Within rev-vdW-DF2, Zr2TiS3Se3 in R3, No. 146 is found to have an onset of the high-absorption region (α ≥ 10/μm) of 1.048 eV, a R at 589 nm of 40.54 %, a refractive index at 589 nm of 2.317, an extinction coefficient k at 589 nm of 2.141, a refractive index at 193 nm of 1.482 and an extinction coefficient k at 193 nm of 1.762.

ZrBi in P213 was studied in GGA-PBEsol, where its bulk modulus B_0 equals 102 GPa.

Within r2SCAN+D3(BJ), the (110) face of Sc5Ag4Zn in P4/mmm, No. 123 (7.2 Å thick) (remark: doubtful: it includes the strain energy of another functional's geometry) is found to have a surface energy γ of 1.56 J/m².

Within rev-vdW-DF2, the (110) face of MgCN2 in I-42d, No. 122 (15.8 Å thick) (remark: doubtful: the cells may differ in a second way, such as a distortion that only some of them made, so their differences needn't come from the stated change) is found to have a CBM depth below vacuum of 2.59 eV.

Within GW (G₀W₀@HSE06), Sr3Al2Hf3O12 in R3, No. 146 is found to have a calculated largest gap near E_F of 6.263 eV and a calculated gap between the highest occupied and lowest unoccupied levels of 6.263 eV.

A neutral W-on-Te antisite (W_{Te}) (site 1 of 3) in ordered WSe0.5Te1.5 in P-3m1, No. 164 (48-atom cell, chemical potentials of the pure elements) was studied in rVV10, where its defect formation enthalpy ΔH_f equals 4.20 eV.

Ca3Ag2Zn7 in C2/m, No. 12 was studied in r²SCAN, where its density of states N(E) averaged over approximately E_F ± 0.4 eV equals 0.426 states/eV per atom.

Ni substituting for Cu (Ni_{Cu}) in LaCuO2 in P6_3/mmc, No. 194 (1 of 8 replaced) was studied in HSE06 (remark: doubtful), where its calculated largest gap near E_F equals 1.962 eV.

Within AM05, PbSbO2I in P2_1/m, No. 11 (remark: doubtful) is found to have an electron effective mass m* of 0.59 m_e.

In the lab, AgGaTe2 (chalcopyrite, I-42d) shows a band gap of 1.32 eV (298 K, direct). AgGaTe2 in P2_1/c, No. 14 was studied in HISS+SOC, where its calculated lowest direct band-gap energy E_dir equals 1.428 eV.

The (101) face of Ba5Sr4Mg in P4/mmm, No. 123 (8.6 Å thick) was studied in HSE06, where its work function Φ equals 2.41 eV.

Within GGA-PBEsol, Al substituting for Pt (Al_{Pt}) in a sheet of PtSe2 (1 of 12 replaced) is found to have an energy of substitution of -0.39 eV.

Within r²SCAN, La substituting for Ba (La_{Ba}) in BaIrGa6 in P4/mmm, No. 123 (1 of 4 replaced) is found to have a density of states N(E) averaged over approximately E_F ± 0.4 eV of 0.359 states/eV per atom.

Experiment gives Ni (Fm-3m) a mean surface energy of 2.28 J/m² (solid-vapor surface). The (111) face of Ni (6.0 Å thick) was studied in MEAM (force field), where its surface energy γ equals 1.60 J/m².

LaSc2NO2 in P-3m1, No. 164 was studied in MS0 (remark: doubtful: it includes the strain energy of another functional's geometry), where its ΔE_f equals -2.77 eV/atom.

Within r2SCAN0, Bi substituting for Se (Bi_{Se}) in SrLaAsSe in R3m, No. 160 (1 of 7 replaced) is found to have a largest single-site spin moment (m_max) of 0.304 Bohr magnetons.